Calculated properties

crystal, symmetry, theory, elastic constant (C11) [GPa], elastic constant (C12) [GPa], elastic constant (C13) [GPa], elastic constant (C33) [GPa], elastic constant (C44) [GPa], elastic constant (C14) [GPa]
Bi2TeSe2, R3m, r²SCAN+rVV10 and r²SCAN, 81.0, 22.4, 19.1, 34.5, 17.5, -9.1